Computed values

amorphous SrTiO3, reaction Ti-O + NH3 → Ti-NH2 + H-O of one molecule with one Ti-O bond, at one 1.92 Å bond picked as typical, with the attacked Ti bonded to 5 O, and the leaving O to 3 Ti and 2 Sr at angles of 84°, 92°, 102° and 114° to the bond by rev-vdW-DF2 on r2SCAN+rVV10 geometries (remark: not checked against measurements; a learned potential made the glass; other bonds change too; the search is unsure in glasses with a metal) → energy of the molecule beside the bond before it reacts (relative to the free gas and the empty glass) 1.12 eV